Simulation summary

Task: estimate the PBE0-D3(BJ)//ωB97X-D3(BJ) result for the gas-phase dissociative ionization e⁻ + Rh(CO)(PF3) → Rh(CO) + PF3⁺ + 2 e⁻ (remark: not checked against measurements).
Answer: 0 K thermochemical threshold energy 12.80 eV

Task: estimate the LAK on r2SCAN geometries result for a Zn atom (bonded to 4 O; 3.83 Å from the defect) at interstitial H (charge -1; as H on metal; nearest metals Zn at 1.6 Å, Zn at 1.7 Å, Zn at 2.7 Å, Zn at 2.7 Å and Zn at 2.8 Å) in a-InZnO (In:Zn = 1:5) (remark: such values missed their lab check; a learned potential made the glass; usually not the lowest form at this charge).
Answer: ⁶⁷Zn C_Q 19.7 MHz

Task: estimate the r²SCAN result for a Zn atom (neighbours O at 1.90, 2.00, 2.02 and 2.05 Å; nearest metal Zn at 2.91 Å; 2.43 Å from the defect) at interstitial H (charge +1; as a hydroxyl; nearest metals Zn at 2.3 Å, Zn at 2.4 Å, Zn at 2.8 Å, In at 2.9 Å and Zn at 2.9 Å) in amorphous multicomponent oxide with In, Ga and Zn cations in a mole ratio of 4:2:3 (remark: not checked against measurements; a learned potential made the glass; without the cell's charged background, about 0.2 eV higher per unit of positive charge; with the core hole its sign may differ).
Answer: initial-state ΔBE(Zn 1s) vs. the Zn mean in the defect-free film -0.13 eV and change in the atom's initial-state Zn 1s binding energy on introducing the defect 0.40 eV

Task: estimate the LAK on r2SCAN geometries result for a Ga atom (bonded to 4 O; 3.05 Å from the defect) at interstitial H (charge +1; as a hydroxyl; nearest metals In at 2.6 Å, In at 2.6 Å, In at 3.0 Å, Ga at 3.0 Å and Zn at 3.3 Å) in amorphous InGaZnO4 of low density (4.75 g/cm³) (remark: such values missed their lab check; a learned potential made the glass).
Answer: C_Q(⁷¹Ga) 16.8 MHz

Q: What does rev-vdW-DF2 give for atomic H adsorbed on Si-terminated CoSi2(111) precovered with 4.0 (Cp) per nm² (A = 1.49 nm²)?
A: The d(H_ads–Co_surf), shortest is 1.52 Å and the d(H_ads–Si_surf), shortest is 1.88 Å.

Q: What does r2SCAN on HSE06 geometries give for Al on Si's site next to As on Si's site in α-quartz SiO2 (P3221) (charge +1, spin 1/2, about C1 symmetry, nucleus: O with 1 Si at 1.68 Å and 1 Al at 1.81 Å, with the most spin) (remark: HSE06, which gave the structure, may spread the hole too far; in a test radical the isotropic part was over 25% off the all-electron value)?
A: The Fermi contact hyperfine coupling a_iso of ¹⁷O is -61.5 MHz and the ¹⁷O dipolar hyperfine coupling T (A∥ = a_iso + 2T) is -81.9 MHz.

Q: What does optB88-vdW//r2SCAN+rVV10 give for the reaction HCOOH → CHO2* + H* (by C-H scission, on the surface's metal atoms) on clean TiN (100) facet (supercell area of 1.16 nm²) (remark: r2SCAN+rVV10 missed its lab check on barriers)?
A: The Ea from the adsorbed state is 1.13 eV and the ETS − E(separated reactants) is 0.06 eV.

Task: estimate the HSE06-D3(BJ)//r2SCAN+rVV10 result for the reaction O-H* + MoCp2H2 → O-MoH2(C5H5)* + CpH (MoCp2H2 = bis(cyclopentadienyl)dihydridomolybdenum) at a full inhibitor layer of aniline (bound by aniline + OH* → C6H6N* + H2O; 4.5 per nm²), less one molecule per cell, on a-Al2O3 (7.2 OH/nm²) (supercell area of 1.11 nm²) (remark: not checked against measurements; from a constrained structure, not a true saddle; one patch of a glass that a learned potential made; the slab has a lower form).
Answer: ETS − E(separated reactants) 5.63 eV, Ea from the adsorbed state 6.39 eV and ΔE‡ shift of the TS level by the inhibitor (inhibited − uninhibited, best site on each) 4.98 eV

Q: What does r²SCAN give for the Σ19 (116)[1-10] symmetric tilt grain boundary in rock-salt MgO (remark: not checked against measurements)?
A: The interfacial energy of the grain boundary is 2.280 J/m² and the GB excess volume per unit area is 1.16 Å.

Task: estimate the transition-state theory on r2SCAN+rVV10 result for the reaction MoOCl4 → MoOCl3* + Cl* at a full inhibitor layer of pyridine (bound by pyridine → C5H4N* + ½ H2; 4.6 per nm²), less one molecule per cell, on bare Mo(110) surface (in-plane cell area 1.54 nm², pressure of the gas 10 Pa) (remark: not checked against measurements; from a constrained structure, not a true saddle; the inhibitors move aside, over an unknown barrier; with estimated vibrations).
Answer: log10 kr (reverse reaction, kr in s⁻¹) at 400 °C 11.9 and log10 of the reactive uptake coefficient at 400 °C 0.0

Task: estimate the HSE06 result for cation-deficient wurtzite ZnO with 4.17% of cation sites vacant to compensate Hf on 4.17% of cation sites (fully relaxed, single Zn44Hf2O48 SQS, single domain) (remark: not checked against measurements).
Answer: elastic constant C11 188 GPa, elastic constant C12 106 GPa, elastic constant C13 90 GPa, elastic constant C33 146 GPa and elastic constant C44 40 GPa

Task: estimate the PBE0-D3(BJ)/SMD//B3LYP-D4 result for the aqueous cleavage of the Al-O bond of [Al(OH)3-OSi(OH)3]⁻ (a cluster model of a silicate of Al) by OH⁻ (3 further explicit waters, etchant at 1 mol/L, hydrolysis) (remark: this method missed its lab check; continuum solvation is poor at so high a charge; the metal has fewer neighbors than in many solids, so may react far more easily than its film; the metal may hold too few waters; ωB97M-V's barriers on metals are below measured ones; forms with a further bridge, which can be much lower, were left out).
Answer: ΔG‡ at 25 °C (maximum rise in G from the reactants or any prior minimum) 45.4 kJ mol⁻¹ and decadic logarithm of the Eyring–Polanyi rate per bond in s⁻¹ at 25 °C with etchant at 1 mol dm⁻³ 4.8

Q: What does RPBE give for monoclinic gallium(III) oxide (Ga2O3) (C2/m) (β-Ga₂O₃ prototype, setting b < c < a, β = 104°, shear in the (001)[010] slip system, other σij = 0)?
A: The Cauchy shear stress τ under 1.4% shear deformation is 0.48 GPa, the Cauchy shear stress τ under 3.5% shear deformation is 1.15 GPa, the Cauchy shear stress τ under 5.2% shear deformation is 1.60 GPa, the Cauchy shear stress τ under 6.1% shear deformation is 1.72 GPa, the Cauchy shear stress τ under 7% shear deformation is 1.76 GPa and the Cauchy shear stress τ under 7.4% shear deformation is 1.72 GPa.

Q: What does transition-state theory on optB88-vdW//r2SCAN+rVV10 give for the reaction B2H6 → B2H6* (in which its B-H bond parts) on a-Si3N4 with an areal density of 4.3 per nm² for NH2 and 4.3 per nm² for NH (in-plane cell area 1.16 nm², pressure of the gas 10 Pa) (remark: r2SCAN+rVV10 missed its lab check on sticking probabilities; its edge-sharing tetrahedra may be unusually reactive; one patch of a glass that a learned potential made; other bonds change too; the product can fall back, so it assumes a further step that takes 1 s; the slab has a lower form)?
A: The log₁₀ of the net reaction rate per surface site (s⁻¹) at 150 °C, side reactions ignored is -0.9, the log₁₀ of the net reaction rate per surface site (s⁻¹) at 250 °C, side reactions ignored is -3.0, the log₁₀ of the net reaction rate per surface site (s⁻¹) at 350 °C, side reactions ignored is -4.4 and the log₁₀ of the net reaction rate per surface site (s⁻¹) at 450 °C, side reactions ignored is -5.4.

Q: What does optB88-vdW//r2SCAN+rVV10 give for the reaction C2H5O* + H2 → EtOH + H* at a full inhibitor layer of ethanol (bound by EtOH + OH* → C2H5O* + H2O; 4.1 per nm²) on a-TiO2 (4.1 OH/nm²) (supercell area of 1.46 nm²) (remark: r2SCAN+rVV10 missed its lab check on layers' densities and losses; one patch of a glass that a learned potential made)?
A: The Ea from the adsorbed state is 1.48 eV, the ETS − E(separated reactants) is 1.38 eV, the energy change of reaction from isolated reactants to adsorbed products is 1.18 eV, the ΔE_rxn (separated reactants → separated products) is 1.69 eV and the desorption energy of the gaseous by-product is 0.51 eV.

Q: What does ωB97M-V//ωB97X-D3(BJ) give for the dissociative attachment process e + RhF(NH2) → F⁻ + Rh(NH2) in the gas phase (remark: not checked against measurements; a ground state's spin is unsure)?
A: The 0 K thermochemical threshold energy is 0.85 eV.

Task: estimate the rev-vdW-DF2 result for single Pb atom on freestanding 1H-TaS2 monolayer with one S vacancy in the top S layer (at the energy maximum along the penetration reaction coordinate).
Answer: deformation energy of the sheet 5.74 eV

Task: estimate the rev-vdW-DF2//r2SCAN+rVV10 result for H-adsorbed Ru(0001) (θ = 11.9 H/nm², initially adsorbate-free surface) (cell area 0.76 nm²) (remark: r2SCAN+rVV10 missed its lab check on level shifts).
Answer: work function 5.24 eV and shift in work function (ΔΦ) caused by the surface modification 0.00 eV

Q: What does r2SCAN ΔSCF on r2SCAN+rVV10 geometries give for an S atom (in CH3O3S; bonded to 3 O and C) of the adsorbed product of the step OH* + MeSO3H → O3SMe* + H2O on hydroxylated monoclinic HfO2(-111) surface (2.3 terminal OH/nm², 2.3 bridging OH/nm²) (adsorbate coverage of 0.76 per nm²) (remark: not checked against measurements; the product may have lower forms)?
A: The S 2p3/2 binding energy shift with respect to S bound to 3 O and one C in gaseous methanesulfonic acid is -1.00 eV, the initial-state part of the S 2p3/2 shift (relative to S bonded to 3 O and C in gaseous MeSO3H) is 0.46 eV and the final-state (screening) part of the S 2p3/2 shift (relative to S bonded to 3 O and C in gaseous MeSO3H) is -1.46 eV.

Task: estimate the PBE0-D3(BJ) result for the gas-phase reaction GaH3(AsH3) → GaH3 + AsH3 (remark: this method missed its lab check).
Answer: BDE at 298 K 43.3 kJ mol⁻¹ and ΔS of reaction at T = 298 K and p = 1 bar 119 J/(mol K)

Q: What does r2SCAN-D4/SMD//B3LYP-D4 give for the aqueous cleavage of the Si-O bond of Si(OH)3-OSi(OH)3 (a cluster model of SiO2) by HF with H3O⁺ (3 further explicit waters, etchant at 1 mol/L, its parts already together, associative path) (remark: this method missed its lab check; in ωB97M-V/SMD it lies below a neighboring minimum, so is no barrier from that side)?
A: The relative Gibbs energy of TS4 (Si-O bond breaking, 25 °C, separated reactants set to zero) is 34.8 kJ mol⁻¹.

Q: What does LDA give for tetragonal HfO2:Ti (P42/nmc, Ti at 12.5% of cations) (lattice-matched to the polar phase's (001) plane under -2% biaxial strain, own minimum-energy orientation, cation disorder from a single Hf28Ti4O64 SQS) (remark: not checked against measurements; the tetragonal cell is distorted, and is tetragonal only on average)?
A: The shortest lattice parameter of the pseudocubic cell is 4.838 Å, the intermediate edge length of the pseudocubic cell is 5.053 Å and the longest pseudocubic lattice parameter is 5.181 Å.

Task: estimate the PBEsol + Boltzmann transport with a constant mean free path result for ReBe2 (P63/mmc) (r2SCAN structure) (remark: not checked against measurements).
Answer: relative resistivity change in a transverse magnetic field (orbital effect, averaged over three axes, B times mean free path of 100 T nm) 1.2 %, relative resistivity change in a transverse magnetic field (orbital effect, averaged over three axes, B times mean free path of 1000 T nm) 38 %, longitudinal orbital MR (three-axis average, field × mean free path = 100 T nm) 0.60 % and longitudinal orbital MR (three-axis average, field × mean free path = 1000 T nm) 14 %

Q: What does PBEsol give for Co replacing Ga in ZB gallium arsenide (q = -1, 3 unpaired spins) (remark: its small supercell probably lowers the symmetry)?
A: The shortest Co–As interatomic distance is 2.32 Å, the bond-stretching force constant k between Co and its nearest As neighbor is 6.5 eV/Å², the distance from Co to each of its 2nd to 4th closest As neighbours is 2.32 Å and the k_stretch(Co–As) for the 2nd–4th closest As atoms to Co is 6.1 eV/Å².